Calculated properties

Q: What does SevenNet-0+D3(BJ) (machine-learned potential) give for monoclinic Sc₂GeSiO₇ in C2/m (C2/m ordered phase, 100% dissimilar pairs)?
A: The volume is 12.1 Å³/atom.